DFT results

compound & symmetry & theory & lowest zone-centre optic mode frequency (negative when imaginary) [cm-1] \\
\hline
PdNb$_{2}$ & I4/mcm & PET-OMat-S (machine-learned potential) & 82.02 \\
ordered In$_{0.5}$Ga$_{0.25}$Al$_{0.25}$Sb & P3m1 & DFT-HSE06 & 31.86 \\